Calculated properties

Calculations on ScFrO<sub>2</sub> (Pna2<sub>1</sub>) with r²SCAN yield an electron density of states mass of 0.33 m_e, an effective density of conduction states at 300 K of 4.9e+18 per cm³, a distance to the next conduction band of 1.35 eV, a hole mass of 2.8 m_e, a hole density of states mass of 4.5 m_e and an effective density of valence states at 300 K of 2.4e+20 per cm³.

Calculations on SnCuCe<sub>3</sub>S<sub>7</sub> (P6<sub>3</sub>) with r²SCAN yield a formation energy of -1.72 eV per atom.

Calculations on NaInTe2 (I4/mcm) with r²SCAN+rVV10 yield a gap slope with pressure of -51.7 meV/GPa, a theoretical gap slope with log volume of 1.25 eV, a theoretical least direct gap slope with log volume of 0.76 eV and a hydrostatic bulk modulus of 24.2 GPa.

With r²SCAN+rVV10, we obtain for ordered YTe<sub>0.5</sub>S<sub>0.5</sub> (R-3m) a theoretical band gap with spin-orbit coupling of 0.00 eV.

With r²SCAN+rVV10, we obtain for BiB<sub>4</sub>O<sub>9</sub>H<sub>3</sub> (P-1) an elastic constant (C11) of 128 GPa, an elastic constant (C12) of 29.6 GPa, an elastic constant (C13) of 23.5 GPa, an elastic constant (C22) of 82.6 GPa, an elastic constant (C23) of 32.8 GPa and an elastic constant (C33) of 84.6 GPa.

Calculations on SrBeTh2N4 (Cmcm) with r²SCAN yield an energy above hull of 56 meV/atom, a cohesive energy of 6.09 eV/atom, a density of 7.94 g/cm³ and a formation energy with spin-orbit coupling of -1.516 eV/atom.

With r²SCAN, we obtain for Pd<sub>4</sub>Th<sub>3</sub> (R-3) an interband ε2 (3 eV) of 11 and an interband ε2 (5 eV) of 11.

Calculations on Bi<sub>4</sub>Mg<sub>5</sub>Ca (P-3m1) with r²SCAN+rVV10 yield a hole mass (in the ab plane) of 0.89 m_e and a hole mass (along c) of 0.097 m_e.

With r²SCAN, we obtain for Zr<sub>8</sub>La (I4/mmm) a resistivity times mean free path along worst axis of 12.6 ×10⁻¹⁶ Ω m².

With HSE, we obtain for InCdBr<sub>3</sub> (Pnma) a theoretical band gap of 2.67 eV.

Calculations on Sc<sub>5</sub>La (R32) with r²SCAN yield an electrons per atom (filled shells, La 5d) of 3.1, a band centre from the Fermi level (filled shells, La 5d) of -1.17 eV, an electrons per atom (filled shells, La 4f) of 0.1, a band centre from the Fermi level (filled shells, La 4f) of -0.47 eV, an electrons per atom (filled shells, Sc 3d) of 1.8 and a band centre from the Fermi level (filled shells, Sc 3d) of -0.81 eV.

Calculations on RuAgLiCl<sub>6</sub> (P-31c) with r²SCAN yield a theoretical least direct gap of 0.25 eV.

With r²SCAN, we obtain for RbKPaO4 (I4mm) a states at Fermi level with spin-orbit coupling of 0.45 per eV per atom.

With r²SCAN, we obtain for Cu<sub>3</sub>Rh<sub>2</sub>Sc<sub>4</sub> (C2/m) an interband ε2 (3 eV) of 11 and an interband ε2 (5 eV) of 11.

Calculations on Ir<sub>5</sub>Ni<sub>5</sub>La<sub>2</sub> (Pmmm) with r²SCAN yield an absorption of a small sphere in water (400 to 700 nm) of 13 μm²/μm³ and an absorption of a small sphere in water (700 to 1350 nm) of 3.4 μm²/μm³.

Calculations on Tl<sub>4</sub>NaBr<sub>5</sub> (Immm) with r²SCAN+rVV10 yield a hole mass (along b) of 0.55 m_e, a hole mass (along a) of 0.72 m_e and a hole mass (along c) of 1.0 m_e.

Calculations on GaNa<sub>2</sub>RbI<sub>4</sub> (P2/m) with r²SCAN + SOC yield a valence spin splitting of 0.00 meV, a valence spin splitting coefficient α of 0.00 eV Å, a conduction spin splitting of 0.00 meV and a conduction spin splitting coefficient α of 0.00 eV Å.

Calculations on Ca2VO4 (Pbam) with r²SCAN+U yield a mean spins with what they induce (V) of 1 μB.

Calculations on Ca<sub>5</sub>Sb<sub>3</sub>O (I4/mcm) with r²SCAN+rVV10 yield a reflectance (450 nm) of 35 %, a reflectance (550 nm) of 25 %, a reflectance (633 nm) of 30 % and a reflectance (650 nm) of 30 %.

Calculations on Sn<sub>2</sub>CaBa<sub>2</sub>Sb<sub>4</sub> (C2/m) with r²SCAN+rVV10 yield a quadrupole coupling size (Ca) of 1.57 MHz, a highest NQR line (Ca) of 0.313 MHz, a field gradient Vzz (Sn) of 9.57 ×10²¹ V/m² and a field gradient's asymmetry (Sn) of 0.93.

Calculations on YBaNaBr<sub>6</sub> (P-31c) with r²SCAN+rVV10 yield an electron density of states mass of 6.1 m_e, an effective density of conduction states at 300 K of 3.7e+20 per cm³, a distance to the next conduction band of 0.00 eV, a hole mass of 4.4 m_e, a hole density of states mass of 9.8 m_e and an effective density of valence states at 300 K of 7.6e+20 per cm³.

With r²SCAN, we obtain for RuCuCa<sub>2</sub>O<sub>6</sub> (P2<sub>1</sub>/c) a formation energy of -1.93 eV per atom.

With r²SCAN, we obtain for ZnCo<sub>2</sub>Ta<sub>2</sub> (P4/mbm) a net magnetic moment of 0.00 μB per atom.

Calculations on AgInCl5 (C2/c) with HSE yield a sizes of the largest moments within atomic spheres (Ag) of 0.40 μB and a sizes of the largest moments within atomic spheres (Cl) of 0.12 μB.